{"compound": "a-Ga2O3", "system": "Ga atom (bonded to 4 O at 1.85 to 1.91 Å), quenched, defect-free, sample ID 3", "method": "HSE06 on r2SCAN geometries", "remark": "such values missed their lab check; a learned potential made the glass", "quadrupole coupling C_Q of ⁷¹Ga [MHz]": 33.4}